Simulation summary

Ac2TeI2 (R-3m) by PBE => ionisation energy of a free-standing layer 3.54 eV, work function difference ΔΦ between the two faces of a free-standing layer 0.00 eV, computed bulk-to-monolayer band-gap widening 0.00 eV, areal magnetization of an isolated monolayer 0 μB per nm², E_exf 0.60 meV/Å^2